Simulation summary

[PBE+D3(BJ)] W2MoSe3Te3 [Cm, monoclinic]: hole mass (harmonic mean over directions) = 1.183 m_e, energy of mixing from MoSeTe and WSeTe in the R3m structure = -1.754 meV/atom
[rev-vdW-DF2] W3Te5S [Cm, monoclinic]: hole mass (harmonic mean over directions) = 1.341 m_e, energy of mixing from WS2 and WTe2 in the R3m structure = 15.63 meV/atom
[r2SCAN meta-GGA] BiCa8Sb3O2 [Amm2, orthorhombic]: hole mass (harmonic mean over directions) = 0.282 m_e, energy of mixing from Ca4Sb2O and Ca4Bi2O in the I4/mmm structure = 0.373 meV/atom
[DFT (PBEsol)] Si5C3Ge2 [C2, monoclinic] (remark: doubtful): hole mass (harmonic mean over directions) = 0.488 m_e
[PBEsol+U] Al4ZnMgSe8 [F-43m, cubic]: hole mass (harmonic mean over directions) = 0.569 m_e
[DFT (PBE)] InAl3O6 [Cm]: hole mass (harmonic mean over directions) = 2.843 m_e
[DFT (PBE)] Zr2PbSrO6 [P4mm, tetragonal]: hole mass (harmonic mean over directions) = 0.636 m_e
[DFT (PBEsol)] InSc2Y2N5 [C2/m, monoclinic]: hole mass (harmonic mean over directions) = 0.561 m_e, shear modulus (Hill average) = 119.5 GPa, Young's modulus (Hill average) = 294.4 GPa, Poisson's ratio (Hill average) = 0.232, longitudinal speed of sound in a polycrystal = 7.610 km/s